Calculations on PdAs2 [Pa-3] with PET-OMAD-S (machine-learned potential) yield a longitudinal wave speed c_L in a polycrystal of 4.934 km/s, a transverse sound velocity v_t of the polycrystalline aggregate of 2.638 km/s and a θ_D from elastic constants of 335.1 K.
With r²SCAN, we obtain for monoclinic ordered Hf0.25Zr0.5Ti0.25O2 [P2/m, #10] ((001) biaxial strain, ε = -1%) a volume per atom of 12.1 Å3/atom.
Calculations on a free-standing 2D crystal of ZrSnS4 with GGA-PBEsol yield a mean nearest-neighbour distance of 2.545 angstrom, a separation of the outermost nuclei along the surface normal of 2.931 angstrom, a lattice parameter along the a axis of 3.625 angstrom, a b lattice parameter of 6.371 angstrom and a mean distance between the sulfur site and the 3 closest atoms of 2.567 angstrom.
With PET-OMAD-S+D3(BJ) (machine-learned potential), we obtain for tetragonal Ca4BiI5 [I4/mmm, #139] a minimum optical phonon frequency ω_min at the Γ point (imaginary modes negative) of 23.25 1/cm.
With GGA-PBE, we obtain for LuNiFeO4 [R3m] a largest local magnetic moment (spin contribution) of 2.765 μB.
Calculations on perovskite MgGeO3 [Pnma] (+1% biaxial strain in the (001) plane, other dimensions held) with DFT-LDA (remark: doubtful) yield a hole conductivity effective mass (directional harmonic mean) of 1.625 mₑ.
Calculations on AgGaSSe [I212121] with GGA-PBE yield a volume per atom of 24.0 Å3/atom.
With DFT-LDA, we obtain for orthorhombic Sb2Te3 [Pnma, #62] ((100) biaxial strain, ε = +1%) a calculated direct gap E_g,dir of 0.380 eV.